Sn2Bi2Se5 (Cm) was studied in SCAN (remark: doubtful: it includes the strain energy of another functional's geometry), where its formation enthalpy equals -0.30 eV/atom. NbTaTi2Si4 (Pmmm) was studied in rev-vdW-DF2, where its formation enthalpy equals -0.43 eV/atom. Within WC, InAlSb2 (R-3m) (remark: doubtful: it includes the strain energy of another functional's geometry) is found to have a formation enthalpy of 0.01 eV/atom. Within LDA, RhCuAl2 (P4/mmm) (remark: doubtful: it includes the strain energy of another functional's geometry) is found to have a formation enthalpy of -0.64 eV/atom.